compound  symmetry  case  measured  functional  remark  result
ordered PbSe₀.₅Te₀.₅  P3m1  -  -  SG4  -  second-order elastic constant C11 45.23 GPa; second-order elastic constant C12 48.61 GPa; second-order elastic constant C13 10.05 GPa; second-order elastic constant C33 58.86 GPa; second-order elastic constant C44 8.09 GPa
ordered GeSe₀.₆Te₀.₄  C2/m  pressure: 1.5 GPa  -  GW (G₀W₀@r2SCAN)  doubtful: the gap is so narrow that the bands may be crossed or inverted  calculated minimum direct energy gap 0.142 eV
MnIr5Al4  P4/mmm  -  -  PBEsol+DMFT  -  calculated bandgap 0.00 eV
ZnNi₂Sc₂  Immm  -  -  PET-OMat-S (machine-learned potential)  -  V/N 16.0 Å³/atom
MoHgBa₂O₆  I4/m  -  -  r²SCAN  doubtful  directional harmonic mean hole mass ⟨1/mh*⟩⁻¹ 0.717 m_0
MgCrRh2  P4/mmm  -  -  PBEsol+DMFT  -  maximum dynamically screened moment of a d shell in the paramagnetic state 2.810 μ_B; maximum equal-time d-shell moment 3.238 μ_B
AgRh₂Ge  Fm3̄m  -  -  r²SCAN  -  lattice parameter a 6.145 Å; ρ 11.06 g/cc; average nearest-neighbour interatomic distance 2.661 Å
Si₂CP₄  Aea2  -  -  HSEsol  -  calculated minimum direct energy gap 1.194 eV
CH₄N₂Se  Pmc2₁  in the CH₄N₂S lattice  -  PBE0  doubtful: a control may not isolate what it is meant to, or may not be quite as described  calculated minimum direct energy gap 4.776 eV
orthorhombic CaZrO3  Pnma  at 8 GPa  -  evGW0@r2SCAN  -  calculated bandgap 6.19 eV
La4SnTeSe2  I4/mmm  -  -  GGA-PBEsol  -  V/N 30.5 Å³/atom
Pt₆SiSb  P4/mmm  -  -  WC  -  DOS near EF (about ±0.2 eV) 0.646 states/eV per atom
Ni₃NbTa  P4mm  -  -  r2SCAN+rVV10  doubtful: it includes the strain energy of another functional's geometry  heat of formation -0.24 eV/atom
RuCr₃V₂  R3̄m  -  -  MACE-MPA-0 (machine-learned potential)  without LO-TO splitting  maximum zone-center phonon frequency (no LO-TO splitting) 314 1/cm
ReWZr₂S₈  Pmm2  strained +4.5% in shear between [100] and [001]  -  r2SCAN+rVV10  -  average nearest-neighbour interatomic distance 2.429 Å; d_min(Re–first shell) 2.398 Å; distance from Re to its farthest first-shell neighbor 2.419 Å
Ti₂LaKO₆  C2/m  -  -  r²SCAN  -  lattice parameter a 11.40 Å; cell length b 5.418 Å; c-axis lattice parameter 5.901 Å; ρ 3.627 g/cc; average nearest-neighbour interatomic distance 1.986 Å; lattice angle β of the conventional cell 111.8 deg
ScLiTe₂  Imm2  -  -  HSE06  doubtful: it includes the strain energy of another functional's geometry  energy difference ΔE with respect to the P3̄m1 ordered configuration 41.35 meV/atom
NiBaGe₃  I4mm  -  -  r²SCAN  -  V/N 20.2 Å³/atom
NbTlBa₂O₆  R3̄  -  -  LDA  -  V/N 14.5 Å³/atom
SnSc₂CdO₆  R3  -  -  HSE06  -  calculated minimum direct energy gap 4.287 eV; directional harmonic mean hole mass ⟨1/mh*⟩⁻¹ 1.718 m_0
defect chalcopyrite CdAl2Se4  I-4  +1.6% biaxial strain in the (001) plane  -  LDA  -  strain energy per atom 1.728 meV/atom; average in-plane stress (σxx + σyy)/2 (tensile > 0) 0.691 GPa
TaTi5Co2  P-4m2  -  -  HSE06  -  calculated bandgap 0.00 eV
Ru₃V₅  P4/mmm  -  -  rVV10  -  DOS near EF (about ±0.2 eV) 1.150 states/eV per atom
LaNaK₂F₆  I4/m  under biaxial strain of +1.5% in the (001) plane  -  M05  -  calculated bandgap 9.04 eV
t-lanthanum vanadate  -  -  -  optB88-vdW  doubtful  directional harmonic mean hole mass ⟨1/mh*⟩⁻¹ 1.582 m_0
InZr₄Lu  Cmmm  -  -  GGA-PBEsol  -  DOS near EF (about ±0.2 eV) 1.160 states/eV per atom; Voigt–Reuss–Hill shear modulus 29.54 GPa; Young's modulus (Voigt–Reuss–Hill average) 79.28 GPa; ν (Hill average) 0.342; vL (polycrystal) 3.922 km/s; vt (polycrystal) 1.923 km/s
AlCu₄  P2₁3  under biaxial strain of +1% in the (001) plane  -  GGA-PBEsol  -  reflectance at 589 nm 66.66 %; n(589 nm) 2.355; 589 nm extinction coefficient 4.123; n(193 nm) 1.141; 193 nm extinction coefficient 1.743
Ca4GaTaO8  Cmmm  -  -  MACE-MPA-0 (machine-learned potential)  -  V/N 13.2 Å³/atom
wurtzite zinc selenide  -  uniaxially strained by +1.5% along [112̄0]  unstrained ZnSe (wurtzite, P63mc): band gap = 2.8 eV (0 K, direct)  HSE06  -  calculated bandgap 2.32 eV
Nb4MnRu  Amm2  -  -  MACE-MPA-0 (machine-learned potential)  -  energy difference ΔE with respect to the Pmmn ordered configuration 4.211 meV/atom
Fe6BGe2  P-62m  -  -  r²SCAN  -  net spin moment 1.53 μB/atom
Co₂ZrMg  Fm3̄m  -  -  r²SCAN  -  lattice parameter a 6.122 Å; ρ 6.755 g/cc; average nearest-neighbour interatomic distance 2.651 Å